Task: estimate the HSE06 result for Zn4TeO7 [#216].
Answer: magnetic moment per atom 0.0 Bohr magnetons per atom

Task: estimate the r2SCAN result for Sc2KAsTe2 [#164].
Answer: magnetic moment per atom 0.0 Bohr magnetons per atom

Task: estimate the HSE06+D3 result for ZnSb2Po2I4 [#156].
Answer: magnetic moment per atom 0.0 Bohr magnetons per atom

Task: estimate the PBE result for RhAsO [Pmn21].
Answer: magnetic moment per atom 0.0 Bohr magnetons per atom

Task: estimate the r2SCAN result for CdSrF4 [#123].
Answer: magnetic moment per atom 0.0 Bohr magnetons per atom

Q: What does r2SCAN give for AlPmSr2O5 [#99] (remark: 4f moments left out)?
A: The magnetic moment per atom is 0.0 Bohr magnetons per atom.

Q: What does r2SCAN+D4 give for HCl [P213]?
A: The magnetic moment per atom is 0.0 Bohr magnetons per atom.

Task: estimate the r2SCAN+rVV10 result for Na2CaPdBi4 [P4/nmm].
Answer: magnetic moment per atom 0.0 Bohr magnetons per atom